formula & symmetry & system & method & formation enthalpy [eV] \\
\hline
In6P5As & C222 & neutral P vacancy (site 2 of 3), 24-atom cell, from the pure elements & GGA-PBEsol & 2.38 \\